Calculated properties

Compound, Symmetry, Functional, B_0 [GPa]
SrAg2S2, "P-3m1, trigonal", HSE06, 57